crystal & symmetry & method & result \\
\hline
NiTh(BO3)2 & R-3 & r2SCAN+U & cell volume per atom 11.0 Å³/atom \\
CsPd$_6$Ir$_3$Te$_{18}$ & #162 & r2SCAN+rVV10 & cell volume per atom 26.1 Å³/atom \\
CaLaPd$_6$B & #216 & r²SCAN & crystal density 9.19 g/cm³; formation energy with respect to competing phases -12 meV per atom; E$_{coh}$ 4.84 eV atom⁻¹; density of states at the Fermi energy 0.44 per eV per atom \\
NiNb$_4$Se$_8$ & #194 & r²SCAN & largest local moment 1.18 μ_B; saturation magnetisation μ_0M_s 0.08 T; magnitude of the spin polarisation of the Fermi-level density of states 5 %; energetic preference for ferromagnetism over the lowest-lying alternative ordering 26 meV per magnetic atom \\